DFT results

Within DFT (r2SCAN), ZnAg3 in P6_3/mmc, #194 is found to have a cell volume per atom of 16.5 Å^3/atom.